{"compound": "Ba2GaSbO6", "space_group": "Fm-3m", "method": "r²SCAN", "theoretical E_g (direct) [eV]": 1.15, "theoretical band gap including spin-orbit coupling [eV]": 1.15}